First-principles data

CCSD(T) with measured sublimation enthalpies predicts that the reaction Ru(acac)2(CO)2(g) + 5 O2(g) → Ru(s) + 4 CO2(g) + 8 CO(g) + 7 H2(g) (acac: acetylacetonate) has a reaction enthalpy at 298 K of -14.20 eV. ωB97M(2) with measured sublimation enthalpies and rev-vdW-DF2's formation energy of the solid gives the reaction ScCp3(g) + SiH4(g) → ScSi(s) + 3 CpH(g) + 1/2 H2(g) (remark: the same calculation in ωB97M-V missed its lab check) a reaction enthalpy at 298 K of 1.61 eV. CCSD(T) with measured sublimation enthalpies gives the reaction Pt(CH3)2(cod)(g) + 6 H2(g) → Pt(s) + 5/2 C2H4(g) + 5 CH4(g) (cod: 1,5-cyclooctadiene) a reaction enthalpy at 298 K of -3.93 eV. ωB97M(2) with measured sublimation enthalpies predicts that the reaction Cu(hfac)2(g) + HCOOH(g) → Cu(s) + 2 Hhfac(g) + CO2(g) (Hhfac: hexafluoroacetylacetone (enol), hfac: hexafluoroacetylacetonate) (remark: the same calculation in ωB97M-V missed its lab check) has a reaction enthalpy at 298 K of -0.90 eV. CCSD(T) with measured sublimation enthalpies predicts that the reaction Mo((CH3)3CN)2Cl2(g) + 1/2 Si2H6(g) → Mo(s) + 2 CH3C(CH2)CH3(g) + SiCl2(g) + 5/2 H2(g) + N2(g) has a reaction enthalpy at 298 K of 1.35 eV.